## a-InGaZnO$_{4}$ obtained at a quenching rate of 270 K ps⁻¹, Ga atom (bonded to 4 O; 3.31 Å from the defect) at an O vacancy (charge 0; the missing O was bonded to 2 In, 1 Ga and 1 Zn; nearest metals Ga at 1.5 Å, Zn at 2.2 Å, In at 2.3 Å, In at 2.8 Å and Ga at 3.3 Å)
HSE06 on r2SCAN geometries results
remark: such values missed their lab check; a learned potential made the glass
nuclear quadrupole coupling constant C_Q of ⁷¹Ga: 16.3 MHz